Calculated properties

Fe_6 on hydroxylated m-HfO$_{2}$($\bar{1}$11) (2.3 terminal and 2.3 bridging OH groups per nm²), lowest form found, unreacted with the surface; r2SCAN+rVV10 (remark: this method missed its lab check; rests on an intact structure that is metastable against reacting with the surface); cluster binding energy per atom vs. separated adatoms on the surface (positive = bound) 1.01 eV; ΔE for detaching one adatom to infinite separation on the surface 1.45 eV; excess energy per atom relative to the bulk metal 1.78 eV; per-atom atomization energy of the supported cluster, to free atoms and the bare surface 3.10 eV; binding energy relative to separate adsorbed clusters of 4 and 2 atoms (positive if bound) 2.31 eV; binding energy relative to separate adsorbed clusters of 3 and 3 atoms (positive if bound) 2.26 eV